{"formula": "C interstitial near the amorphous HfO₂/amorphous InGaZn₄O₇ interface", "case": "6.0 Å into the amorphous InGaZn4O7 from interface 2, bonded to 3 O at charge +4", "xc": "HSE", "remark": "one site in one model; shallow levels aren't counted; includes a wider rearrangement of the stack", "stable charge across the gap of amorphous InGaZn4O7 [e]": 4}
{"formula": "Zn interstitial near the amorphous Al₂O₃/amorphous InGaZn₄O₇ interface", "case": "0.7 Å into the amorphous Al2O3 from interface 1, bonded to 4 O at charge +2", "xc": "r²SCAN", "remark": "one site in one model; shallow levels aren't counted; includes a wider rearrangement of the stack", "stable charge across the gap of amorphous InGaZn4O7 [e]": 2}